Al$_{2}$InP$_{2}$As (P3m1) by PET-MAD-S 1.6+D3(BJ) (machine-learned potential) → B$_{0}$ 72 GPa